Crystal; Symmetry; Functional; Remark; ω_max(Γ) [cm^-1]
SrTiPt₂Al; I4̄m2; DFT (PBEsol); without LO-TO splitting; 309